With HSE06 on r2SCAN geometries, we obtain for an O atom (bonded to 1 In, 1 Ga and 1 Zn; 3.20 Å from the defect) at interstitial H (charge -1; as a hydroxyl; nearest metals In at 2.3 Å, Ga at 2.5 Å, In at 2.5 Å, Ga at 2.8 Å and Zn at 3.0 Å) in amorphous phase of InGaZnO4 (3 K/ps quench) (remark: such values missed their lab check; a learned potential made the glass; metals trap two of the electrons, and in HSE06 such forms are almost never as stable as charge +1) a quadrupole coupling C_Q of ¹⁷O of 5.80 MHz.